AM05 run on Mn3Fe3GaBi in P-6m2 (remark: doubtful: it includes the strain energy of another functional's geometry) finished: ΔHf = 0.24 eV atom⁻¹
PET-OMAD-S (machine-learned potential) run on PbMg2SSe2 in P-3m1 finished: ΔHf = -1.04 eV atom⁻¹
revTPSS run on CaHfPd10 in P6/mmm (remark: doubtful: it includes the strain energy of another functional's geometry) finished: ΔHf = -0.23 eV atom⁻¹
r²SCAN run on ordered Cd0.25Zn0.75O in Amm2, #38 finished: ΔHf = -1.48 eV atom⁻¹
GGA-PBEsol run on ordered GaP0.25As0.75 in Pmm2, #25 finished: ΔHf = -0.33 eV atom⁻¹
MACE-MPA-0 (machine-learned potential) run on BaMnS3 in P63/mmc, #194 finished: ΔHf = -1.21 eV atom⁻¹
GGA-PBEsol run on GeSSe in Pc, #7 finished: ΔHf = -0.28 eV atom⁻¹
GGA-PBEsol run on ordered Ge0.25Si0.75O2 in Pmm2, #25 finished: ΔHf = -2.50 eV atom⁻¹
DFT-LDA run on PdCu3InBi in P-6m2, #187 (remark: doubtful: it includes the strain energy of another functional's geometry) finished: ΔHf = 0.10 eV atom⁻¹
GGA-PBE run on ordered Sc0.5Al0.5N in R-3m, #166 finished: ΔHf = -1.47 eV atom⁻¹
DFT-LDA run on PbMgSe2 in P-6m2, #187 (remark: doubtful: it includes the strain energy of another functional's geometry) finished: ΔHf = -0.53 eV atom⁻¹
TPSS run on Sn2GeSi5 in P3m1 (remark: doubtful: it includes the strain energy of another functional's geometry) finished: ΔHf = 0.16 eV atom⁻¹